First-principles data

1. 6R-CaSi2: r²SCAN (remark: doubtful: it includes the strain energy of another functional's geometry) E_f -0.43 eV per atom [observed: formation enthalpy -151.04 kJ/mol]
2. Hf2Zr2S4TeSe3 in P1: rSCAN (remark: doubtful: it includes the strain energy of another functional's geometry) E_f -1.28 eV per atom
3. Bi2Sb4Se9, nanosheet: r2SCAN+rVV10 (remark: doubtful: it includes the strain energy of another functional's geometry) E_f -0.28 eV per atom
4. In2SeS in P-3m1: PBE+D3(BJ) E_f -0.53 eV per atom
5. Ga4ScAl3P8 in Fmm2: PBE (remark: doubtful: it includes the strain energy of another functional's geometry) E_f -0.54 eV per atom
6. RuIrW2O10 in Cm: r²SCAN (remark: doubtful: it includes the strain energy of another functional's geometry) E_f -1.59 eV per atom
7. Cd2SeSO8 in Pm: MACE-MPA-0 (machine-learned potential) E_f -1.28 eV per atom
8. Nb6AlIr in Pm-3: r²SCAN E_f -0.38 eV per atom
9. CoPtNi in P2/m: vdW-DF-cx (remark: doubtful: it includes the strain energy of another functional's geometry) E_f -0.04 eV per atom
10. MgZn2Si3N6 in Cm: rev-vdW-DF2 (remark: doubtful: it includes the strain energy of another functional's geometry) E_f -0.74 eV per atom
11. Sr4TeS3 in Pm-3m: PBEsol E_f -2.01 eV per atom
12. Zn4Te3Se in P-43m: PBE E_f -0.51 eV per atom